{"compound": "TiVO₄(110) slab", "space_group": "Pmma", "system": "5.3 Å thick", "method": "r²SCAN", "electron affinity [eV]": 5.08}
{"compound": "Pd₅HgP", "space_group": "P4/mmm", "method": "LDA", "DOS near E_F (about ±0.4 eV) [states/eV per atom]": 0.415}
{"compound": "RhPt2Zn", "space_group": "I4/mmm", "method": "HSEsol", "DOS near E_F (about ±0.2 eV) [states/eV per atom]": 0.382, "spin polarisation in the vicinity of the Fermi level [%]": 33.52, "maximum site-projected spin moment [Bohr magnetons]": 1.001}
{"compound": "UCoSn", "space_group": "P-62m", "method": "r²SCAN", "remark": "doubtful: it includes the strain energy of another functional's geometry", "formation energy from the elements [eV atom⁻¹]": -0.20}
{"compound": "Sr₄Mg₃", "system": "thin (110)-oriented layer, approximately 9 Å thick, with Zn on the outermost Mg sites", "method": "GGA-PBEsol", "nearest-neighbor distance averaged over all atoms [Å]": 3.226, "thickness between the outermost atoms [Å]": 6.087, "substituent–host nearest-neighbor distance in the film [Å]": 2.840}
{"compound": "Ta7WC4", "space_group": "Pm", "system": "neutral C interstitial, 24-atom cell, from the pure elements", "method": "rMS-RPBEl", "remark": "doubtful: it includes the strain energy of another functional's geometry", "formation energy E_f [eV]": -0.03}
{"compound": "Rh2Pt", "space_group": "P-3m1", "method": "HSE", "DOS near E_F (about ±0.4 eV) [states/eV per atom]": 1.047}
{"compound": "Mg₃Y₃CuSi₂(10-10) slab", "space_group": "P-62m", "system": "6.2 Å thick", "method": "r²SCAN", "surface energy σ [J m-2]": 1.38}
{"compound": "Ag₁₁AuSn₄", "space_group": "Pmmm", "system": "mid pair", "method": "r²SCAN", "DOS near E_F (about ±0.4 eV) [states/eV per atom]": 0.276, "pair binding energy (negative = bound) [eV]": -0.018}
{"compound": "TiTa₂Ge₆", "space_group": "C222", "method": "SOGGA", "remark": "doubtful: it includes the strain energy of another functional's geometry", "formation energy from the elements [eV atom⁻¹]": -0.47}
{"compound": "Hf₃ZrC₄", "space_group": "Pm-3m", "system": "neutral Zr vacancy, 32-atom cell, μ_i = μ_i(pure element)", "method": "GGA-PBEsol", "remark": "doubtful: the cell's symmetry or starting geometry may have kept it from a lower structure", "formation energy E_f [eV]": 9.29}
{"compound": "BaSr₂Mg₂In₂(11-20) slab", "space_group": "R-3m", "system": "10.4 Å thick", "method": "HSE", "remark": "doubtful: it includes the strain energy of another functional's geometry", "surface energy σ [J m-2]": 0.63}
{"compound": "La₂Sc₂Bi₂P(100) slab", "space_group": "I4/mmm", "system": "9.7 Å thick", "method": "r²SCAN", "nearest-neighbor distance averaged over all atoms [Å]": 2.771, "separation of the film's two opposite outermost atomic planes [Å]": 7.925, "minimum nearest-neighbour distance [Å]": 2.446}
{"compound": "InGaSSe", "space_group": "P3m1", "system": "two-dimensional (2D) nanosheet, N = 2 layers", "method": "r2SCAN+D3(BJ)", "directionally averaged hole effective mass (harmonic mean) [m₀]": 3.184}
{"compound": "CaAgNi4", "space_group": "I-4m2", "method": "r²SCAN", "incompressibility [GPa]": 132}
{"compound": "Ge₂Si₇C", "space_group": "Imm2", "system": "B dopant on a C site, 1/5 substitution", "method": "BEEF-vdW", "computed largest energy gap near the Fermi level [eV]": 0.215, "computed gap between the highest occupied and lowest unoccupied levels [eV]": 0.000}